DFT results

crystal, space group, method, result
ordered AlAs₀.₇₅Sb₀.₂₅, R3m, LAK, reciprocal of the direction-averaged inverse hole effective mass 0.282 m_e
ordered Ba₀.₅Sr₀.₅Bi₂O₄, Cm, rev-vdW-DF2, average electron effective mass 0.45 m_e